orthorhombic MoNi3 (space group No. 47) by LDA (remark: doubtful: it includes the strain energy of another functional's geometry) → total-energy difference E − E_Pmmn 101.0 meV per atom